Simulation summary

1. amorphous Ga-Zn oxide (Ga:Zn = 1:1), Ga atom (bonded to 5 O and 1 H; to 5 O without the defect; 1.80 Å from the defect) at interstitial H (charge -1; as H on metal; nearest metals Zn at 1.7 Å, Ga at 1.8 Å, Zn at 3.1 Å, Zn at 3.2 Å and Ga at 3.2 Å): r2SCAN (remark: such values missed their lab check; a learned potential made the glass; usually not the lowest form at this charge) NQCC C_Q for Ga-71 -12.2 MHz, asymmetry η_Q of the quadrupole coupling tensor 0.26
2. amorphous gallium-zinc oxide (5:1 Ga:Zn), Ga atom (bonded to 4 O; to 5 O without the defect; 2.34 Å from the defect) at an O vacancy (charge +2; the missing O was bonded to 4 Ga; nearest metals Ga at 2.0 Å, Ga at 2.1 Å, Ga at 2.3 Å, Ga at 2.4 Å and Ga at 3.6 Å): r2SCAN (remark: such values missed their lab check; a learned potential made the glass; the sign means little, as η is near 1) NQCC C_Q for Ga-71 -9.4 MHz, asymmetry η_Q of the quadrupole coupling tensor 0.95
3. amorphous indium-gallium oxide (2:1 In:Ga), Ga atom (bonded to 5 O; 3.60 Å from the defect) at an O vacancy (charge 0; the missing O was bonded to 2 In and 2 Ga; nearest metals Ga at 1.6 Å, Ga at 1.7 Å, In at 2.6 Å, In at 2.8 Å and Ga at 3.4 Å): LAK on r2SCAN geometries (remark: such values missed their lab check; a learned potential made the glass; includes a lasting rearrangement of the glass) NQCC C_Q for Ga-71 14.8 MHz
4. amorphous 1:4:1 indium-gallium-zinc oxide, Ga atom (bonded to 4 O; 2.97 Å from the defect) at interstitial H (charge -1; as H on metal; nearest metals Ga at 1.6 Å, Zn at 2.4 Å, Ga at 2.8 Å, Zn at 2.9 Å and Ga at 3.0 Å): LAK on r2SCAN geometries (remark: such values missed their lab check; a learned potential made the glass; usually not the lowest form at this charge; the sign means little, as η is near 1) NQCC C_Q for Ga-71 12.9 MHz
5. amorphous indium-gallium oxide (1:5 In:Ga), Ga atom (bonded to 5 O; to 4 O without the defect; 3.94 Å from the defect) at interstitial H (charge +1; as a hydroxyl; nearest metals Ga at 2.4 Å, Ga at 2.6 Å, Ga at 2.9 Å, Ga at 2.9 Å and In at 3.1 Å): LAK on r2SCAN geometries (remark: such values missed their lab check; a learned potential made the glass; includes a lasting rearrangement of the glass; the sign means little, as η is near 1) NQCC C_Q for Ga-71 14.2 MHz
6. amorphous gallium-zinc oxide (2:1 Ga:Zn), Ga atom (bonded to 5 O; to 4 O without the defect; 3.38 Å from the defect) at an O vacancy (charge +2; the missing O was bonded to 2 Ga and 1 Zn; nearest metals Ga at 1.9 Å, Ga at 2.2 Å, Zn at 2.5 Å, Ga at 3.4 Å and Ga at 3.5 Å): HSE06 on r2SCAN geometries (remark: such values missed their lab check; a learned potential made the glass) NQCC C_Q for Ga-71 23.9 MHz
7. amorphous In-Ga oxide (In:Ga = 1:2), Ga atom (bonded to 5 O at 1.89 to 1.99 Å), defect-free, quenched sample 5: LAK on r2SCAN geometries (remark: such values missed their lab check; a learned potential made the glass) NQCC C_Q for Ga-71 -11.3 MHz
8. glassy Ga2O3, Ga atom (bonded to 4 O at 1.78 to 1.93 Å), pristine structure from quench run 7: LAK on r2SCAN geometries (remark: such values missed their lab check; a learned potential made the glass) NQCC C_Q for Ga-71 24.9 MHz
9. amorphous 1:2:1 indium-gallium-zinc oxide, Ga atom (bonded to 4 O at 1.83 to 1.87 Å), pristine structure from quench run 8: r2SCAN with semicore states (remark: such values missed their lab check; a learned potential made the glass) NQCC C_Q for Ga-71 13.3 MHz
10. amorphous 3:2:1 indium-gallium-zinc oxide, Ga atom (bonded to 5 O; 3.55 Å from the defect) at interstitial H (charge -1; as H on metal; nearest metals Zn at 1.7 Å, Zn at 1.8 Å, Ga at 3.1 Å, Zn at 3.1 Å and Ga at 3.2 Å): LAK on r2SCAN geometries (remark: such values missed their lab check; a learned potential made the glass; usually not the lowest form at this charge) NQCC C_Q for Ga-71 -6.2 MHz
11. amorphous 2:3:1 indium-gallium-zinc oxide, Ga atom (bonded to 5 O; 3.09 Å from the defect) at an O vacancy (charge +2; the missing O was bonded to 2 In and 1 Ga; nearest metals In at 2.1 Å, In at 2.4 Å, Ga at 2.8 Å, Ga at 3.1 Å and Zn at 3.3 Å): LAK on r2SCAN geometries (remark: such values missed their lab check; a learned potential made the glass; includes a lasting rearrangement of the glass) NQCC C_Q for Ga-71 10.1 MHz
12. amorphous 1:3:6 indium-gallium-zinc oxide, Ga atom (bonded to 4 O; 3.65 Å from the defect) at an O vacancy holding two H (charge 0; as two H on metals; the missing O was bonded to 1 Ga and 3 Zn; nearest metals Ga at 1.6 Å, Zn at 2.1 Å, Zn at 2.2 Å, Zn at 2.7 Å and Zn at 3.4 Å): r2SCAN (remark: such values missed their lab check; a learned potential made the glass; the sign means little, as η is near 1) NQCC C_Q for Ga-71 -19.8 MHz, asymmetry η_Q of the quadrupole coupling tensor 0.99